DFT results

1. gallium nitride (space group P6₃mc, #186), Sn on Ga's site at the threading screw (c-type) dislocation, pure screw, b = [0001] along its own line, minimum-energy core found, single defect in a cell 10.4 Å long along the line: dielectric-dependent r²SCAN hybrid on r²SCAN geometries (remark: the same calculation in r2SCAN missed its lab check in Si) E_b to the dislocation (q = +1, E_b > 0 attractive) 0.50 eV
2. scission of surface-bound RhCl(PF3)2 into surface-bound RhCl(PF3) and PF3 on Rh(111) predosed with Cl to 6.4 atoms/nm², in-plane cell area 1.57 nm²: harmonic transition-state theory on r²SCAN+rVV10//rev-vdW-DF2 (remark: the same calculation in rev-vdW-DF2 missed its lab check on clean surfaces' barriers; the saddle has no imaginary mode on a rigid slab; the saddle is mainly another motion than the bond's breaking; the slab's lower magnetic state isn't used; may be too fast, as any rise to the separated fragments isn't counted) log₁₀ of the forward rate constant k_f (s⁻¹) at 200 °C -1.9, log₁₀ of the forward rate constant k_f (s⁻¹) at 300 °C 0.7, log₁₀ of the forward rate constant k_f (s⁻¹) at 400 °C 2.6
3. bare aluminum (111) facet, etch step HBr(g) → Br (on 1 Al) + H (on 3 Al) (HBr breaking its H-Br bond), in-plane supercell area: 1.10 nm2: rev-vdW-DF2//r²SCAN+rVV10 (remark: not checked against measurements) activation energy from the adsorbed state 0.09 eV, ΔE_TS (relative to the separated reactants) -0.14 eV, E_a,rev 1.07 eV
4. clean (0001) surface of ruthenium, reaction HfCp(OMe)3 → C8H13HfO3* + H* (by C-H scission; HfCp(OMe)3 = (cyclopentadienyl)trimethoxohafnium) at a full inhibitor layer of aniline (bound by aniline → C6H6N* + ½ H2; 1.9 per nm²), less one molecule per cell,, 1.57 nm² supercell, gas pressure 10 Pa: transition-state theory on optB88-vdW//r²SCAN+rVV10 (remark: not checked against measurements; assumes that the H is carried off; with estimated vibrations) log10 of the net rate per site in s⁻¹ at 150 °C, ignoring competing reactions 4.1, log10 of the net rate per site in s⁻¹ at 250 °C, ignoring competing reactions 4.0, log10 of the net rate per site in s⁻¹ at 350 °C, ignoring competing reactions 3.0
5. FeSi-type ruthenium monosilicide (space group P2₁3, #198), W interstitial defect, each chemical potential set to the energy per atom of the pure element: r²SCAN with HSE06 band edges (remark: an unsure finite-size correction; a lower state may be missing; not checked against measurements) E_form (E_F at midgap) 7.19 eV, most stable charge state with the Fermi level at midgap 2 e
6. pristine molybdenum (110) substrate, C atom (bonded to F and 2 C, and to Mo of the surface) of intact adsorbed hexafluorobutadiene, coverage 0.89 × 10¹⁴ cm⁻²: PBEsol ΔSCF on r²SCAN+rVV10 geometries (remark: not checked against measurements; at best metastable, as a reacted form is lower) core-level C 1s binding-energy shift (relative to C bonded to 2 C and F in gaseous C4F6, after adding the adsorbate-free surface's work function) -3.26 eV
7. unsupported (1̄11) nanosheet comprising 5 cationic layers of m-ZrO₂ (P21/c), nothing adsorbed on either face: r²SCAN+rVV10 (remark: not checked against measurements) surface formation energy (mean of both faces) 1.36 J/m2, energy with respect to the bulk monoclinic (P21/c) phase 377.4 meV per cation, magnitude of the vacuum-level step across the film 0.00 eV
8. gas-phase reaction Be(NEtMe)2 → Be(NHMe)(NEtMe) + C2H4: transition-state theory on r²SCAN-D4//PBE0-D3(BJ) (remark: not checked against measurements) log10 of the high-pressure-limit rate constant in s⁻¹ at 200 °C -18.0, log10 of the high-pressure-limit rate constant in s⁻¹ at 300 °C -12.4, log10 of the high-pressure-limit rate constant in s⁻¹ at 400 °C -8.5
9. HfSiO4 (space group I41/amd), Ru on Hf's site: DD-RSH-CAM 300 K emission peak width (FWHM) for capture of a VBM hole by the -2 charge state 0.68 eV
10. zinc-blende InAs (space group F-43m), vacancy on In's site, charge -3, no free-carrier scattering, 1e20 defects/cm³: HSE06 (partly with r²SCAN force constants) + T-matrix and Boltzmann transport (remark: the same calculation in r2SCAN missed its lab check on dopants that give free carriers; the defect's scattering is probably a little low; from a small supercell, whose images affect the defect strongly; a lower structure may have been missed; this charge state may not be the stable one) phonon thermal conductivity at 200 K 12.4 W/m·K, phonon thermal conductivity at 400 K 7.70 W/m·K, phonon thermal conductivity at 600 K 5.70 W/m·K
11. 180° domain wall on (010) in ferroelectric orthorhombic Pca2_1 Hf₀.₅Zr₀.₅O₂ with Al substituted for Hf at the wall, with the tetragonal pattern kept and the polar layers in register, cations ordered in planes that alternate along c, at +1% biaxial strain across the polar axis, charge -1, defect at (0, 0, 0) of the non-polar parent's cell, one defect per 53 Å² of wall: PBEsol on r²SCAN+rVV10 geometries (remark: not checked against measurements; the wall slides freely from some places; the wall is held partway through a step, so it depends on the defects' spacing; uncorrected for its images' field, which can attract the wall) energy of attraction between the defect and the domain wall (negative if they repel) 0.354 eV
12. sinoite (disilicon dinitride oxide), P dopant on a Si site, charge 0, spin 1/2, about C1 symmetry, nucleus: O with 2 Si at 1.61 Å, 3.82 Å from the atom with the most spin: PBEsol on HSE06 geometries (remark: this charge is never the stable one) isotropic ¹⁷O hyperfine constant A_iso -9.21 MHz, ¹⁷O dipolar hyperfine coupling T (A∥ = a_iso + 2T) -0.69 MHz, ¹⁷O quadrupolar coupling constant C_Q -4.90 MHz, spin-up minus spin-down electron count in the atom's Voronoi cell 0.008 electrons
13. solid Dy(iPr-guan)3, crystalline molecular solid, P1̄ symmetry, primitive-cell Z = 2: rev-vdW-DF2 (remark: this method missed its lab check on differences between like compounds) zero-point energy contribution to the sublimation enthalpy -4.1 kJ mol⁻¹
14. In-Ga-Zn oxide (amorphous, 1:3:6 metal atomic ratio), Zn atom (bonded to 3 O; to 4 O without the defect; 1.36 Å from the defect) at an O vacancy holding one H (charge -1; as H on metal; the missing O was bonded to 1 Ga and 3 Zn; nearest metals Zn at 1.4 Å, Zn at 1.4 Å, Zn at 1.6 Å, Zn at 3.4 Å and Zn at 3.4 Å): HSE06 on r²SCAN geometries (remark: such values missed their lab check; a learned potential made the glass; metals trap two of the electrons, and in HSE06 such forms are almost never as stable as charge +1) ⁶⁷Zn NMR quadrupolar coupling parameter C_Q 13.0 MHz
15. amorphous InGaZnO₄ quenched at 3 K/ps, Ga atom (with a share of the trapped electrons; neighbours O at 1.90, 1.91 and 1.95 Å; nearest metal In at 2.73 Å; 2.55 Å from the defect) at an O vacancy holding one H (charge -1; as H on metal; the missing O was bonded to 3 Ga; nearest metals Ga at 1.9 Å, Ga at 2.4 Å, Ga at 2.5 Å, Ga at 2.7 Å and Zn at 3.4 Å): LAK ΔSCF on r²SCAN geometries (remark: not checked against measurements; a learned potential made the glass; it may ionize in a larger cell; metals trap two of the electrons, and in HSE06 such forms are almost never as stable as charge +1; without the cell's charged background, about 0.2 eV higher per unit of positive charge) core-electron binding energy shift ΔCEBE of Ga 2p from the Ga mean in the defect-free film -0.80 eV
16. uncharged aqueous species [Si(C₆H₅O₂)₂(OH)₂], tetrahedral, singlet, ligand bound by 2 phenolic O, protonated at phenolic O ×2; ligand, in any protonation state: catecholate: B3LYP-D4/C-PCM with no outer waters bond distance d(O–H) for the H with the most positive atomic charge 0.969 angstrom, zero point energy E_ZP 598.2 kJ mol⁻¹, CN(Si) 4